| compound | method | remark | SD over sites of the vacancy-filling reaction energy per H atom, H₂ gas as source, charge 0 before and +1 after filling, E_F = E_CBM [eV] |
|---|---|---|---|
| an O vacancy holding one H in amorphous In-Si oxide (In:Si = 14:1) | DD-PBE0 | a learned potential made the glass; not checked against measurements; only 6 of 12 sites gave a value | 0.25 |